Computed values

1. elementary step *N2H4 → 2 *NH2 on Ir(111) in the presence of 2.9 preadsorbed CH2CHCH2 species per nm², slab area 1.03 × 10⁻¹⁴ cm² per cell: harmonic transition-state theory on rev-vdW-DF2 (remark: this method missed its lab check on clean surfaces' barriers; the layer rearranges into a higher form than its reference, and a lower one may exist) log10 of the forward rate constant in s⁻¹ (200 °C) 10.9, log10 of the forward rate constant in s⁻¹ (300 °C) 11.1, log10 of the forward rate constant in s⁻¹ (400 °C) 11.3, log10 of the backward rate constant in s⁻¹ (300 °C, per site at unit coverages) 0.7
2. amorphous InGaZnO4 with 6.9 OH/nm², band of the bend of OH bonded to two Zn (the lower in wavenumber of 2 such; one mode per cell) at the reacting site after the step O-H* + O-AlMe2* → (O)2AlMe* + CH4 (earlier: AlMe3 monomer binds at O-H and loses Me as CH4), computational cell 1.2 nm² in area: PBEsol (remark: not checked against measurements; one small patch, and a learned potential made the glass; another conformer than in r2SCAN+rVV10; the product may have lower forms; rough, from few k-points) infrared intensity (per cell, summed over both in-plane directions) 160 km/mol
3. Si–O bond-breaking reaction of the HF2⁻ anion with the silylated oxide or low-κ film model cluster Si(OH)3-OSi(CH3)3 in water, explicit solvation by 3 further H2O, 1 mol dm⁻³ etchant, by an associative mechanism: LC-ωPBE-D3(BJ)/SMD//B3LYP-D4 (remark: this method missed its lab check) Gibbs energy of the reactant complex relative to the separated reactants (25 °C) 13.5 kJ/mol, Gibbs energy of the first transition state relative to the separated reactants (Si-F forms and H transfer, 25 °C) 89.4 kJ/mol, Gibbs energy of the intermediate relative to the separated reactants (adduct, 25 °C) 49.6 kJ/mol, Gibbs energy of the product complex relative to the separated reactants (25 °C) 18.2 kJ/mol
4. diffusion of the interstitial N along the coincidence interface of C54 TiSi2(001) with bcc Ta(110), matched at 6:15 surface cells, rotated by 10.7°, Ta strained by 1.6% and 0.2%, with a the shortest axis and c the longest: RPBE (remark: the same calculation in r2SCAN missed its lab check; an idealized interface; the defect probably lies lower away from the interface) migration barrier (along [110]) 1.71 eV, migration barrier (in the plane, perpendicular to [110]) 1.71 eV, migration barrier in the easiest direction minus the bulk's 0.89 eV, migration barrier in the easiest direction minus the bulk's, plus the segregation energy -2.22 eV
5. Al7BN8 [Cm], interstitial K, an ordered alloy: DD-RSH-CAM (remark: a lower state may be missing; the guest may have taken a host atom's site; the carriers may be the host's own; this method missed its lab check on levels) zero phonon line (hole capture at charge 0) 4.28 eV, relaxation energy (hole capture at charge 0) 1.62 eV, emission peak if radiative (hole capture at charge 0) 2.65 eV, emission width at 300 K (hole capture at charge 0) 0.88 eV
6. beta-gallium sesquioxide [C2/m, #12], C on the O site neighboring Si on the Ga site, charge 0, spin 1/2, on the Ga site with 4 O at a mean 1.84 Å and the O site with 3 Ga at a mean 1.87 Å, about C1 symmetry, nucleus: O with 3 Ga at 1.85 to 1.93 Å, 2.76 Å from the atom with the most spin: HSE06 principal ¹⁷O hyperfine value (smallest in size) -20.1 MHz, principal ¹⁷O hyperfine value (middle in size) -20.2 MHz, principal ¹⁷O hyperfine value (largest in size) -40.9 MHz, core-polarization part of the isotropic ¹⁷O hyperfine coupling 5.36 MHz
7. V_O near the SiO2/polar-face 4H-SiC interface (model 3), 0.7 Å into the amorphous SiO2 from interface 1, the Si face, (0001), of 4H-SiC against SiO2, total charge 0, reaction: among the atoms of Si-Si + H2, a step that breaks H-H and forms Si-H and Si-H: HISS (remark: one path at one site in one model; not checked against measurements) energy of the initial state relative to the neutral site alone and H2 in the gas 0.00 eV, energy of the final state relative to the neutral site alone and H2 in the gas -2.35 eV
8. amorphous In-Ga oxide (In:Ga = 1:5), O atom (bonded to 3 Ga at 1.86 to 2.09 Å), defect-free, quenched sample 4: HSE06 on r2SCAN geometries (remark: such values missed their lab check; a learned potential made the glass) quadrupole coupling C_Q of ¹⁷O 7.17 MHz